DFT results

amorphous InGaZnO4 (cooled at 270 K/ps), In atom (bonded to 5 O; 3.96 Å from the defect) at an O vacancy (charge +2; the missing O was bonded to 2 In and 1 Zn; nearest metals Zn at 2.0 Å, In at 2.5 Å, In at 2.6 Å, Zn at 2.8 Å and Zn at 3.0 Å) / LAK on r2SCAN geometries (remark: such values missed their lab check, which had only other elements; a learned potential made the glass; includes a lasting rearrangement of the glass) / C_Q(¹¹⁵In) -285 MHz